DFT results

- pyrochlore Bi2Sn2O7 (space group No. 227): HSE06 with spin-orbit coupling minimum direct gap minus fundamental gap from HSE06 with spin-orbit coupling 0.31 eV, decrease in the HSE06 bandgap on including SOC 0.46 eV